Within r2SCAN, Na substituting for Co in L10 CoPt [P4/mmm] (1 in 16) (remark: doubtful: it includes the strain energy of another functional's geometry) is found to have a substitution energy of 0.8 eV.

The point defect I_Te in Nb5Te [No. 12] (1-in-4 replacement) was studied in HSE06, where its substitution energy equals 2.1 eV.

Sb substituting for Pb (site 3 of 3) in Pb3Hf2SnO9 [P3m1] (1 in 9) was studied in r2SCAN, where its substitution energy equals 2.6 eV.

The point defect Zn_Ga in Ag2Ca4GaIn [No. 166] (1-in-4 replacement) was studied in r2SCAN, where its substitution energy equals 0.5 eV.

The point defect Mo_Ti (site 3 of 3) in Ir3Ti5 [No. 123] (1-in-20 replacement) was studied in revTPSS (remark: doubtful: it includes the strain energy of another functional's geometry), where its substitution energy equals 1.2 eV.

The point defect Be_Al in C11b AlCr2 (1-in-9 replacement) was studied in r2SCAN, where its substitution energy equals 1.0 eV.

Within MACE-MPA-0 (machine-learned potential), Ge substituting for In in Rb2KInF6 [I4/m] (1 in 4) is found to have a substitution energy of 0.4 eV.

The point defect Se_Zn in stannite Cu2SiTe4Zn (1-in-4 replacement) was studied in r2SCAN+D3(BJ)-ATM (remark: doubtful: it includes the strain energy of another functional's geometry), where its substitution energy equals 2.2 eV.

Within r2SCAN, As substituting for Se (site 3 of 3) in NbMo3S2Se6 [P-6m2] (1 in 18) (remark: doubtful: it includes the strain energy of another functional's geometry) is found to have a substitution energy of 1.5 eV.

The point defect Lu_Sc in MoSc2Si2 [No. 127] (1-in-12 replacement) was studied in SevenNet-0 (machine-learned potential), where its substitution energy equals 0.3 eV.

The point defect Se_P (site 2 of 2) in Ga4NP3 [No. 25] (1-in-12 replacement) was studied in HSE06 (remark: doubtful: it includes the strain energy of another functional's geometry), where its substitution energy equals 0.3 eV.

Within HSE06, the point defect Au_Mg in CuMgY [No. 57] (1-in-8 replacement) is found to have a substitution energy of -1.2 eV.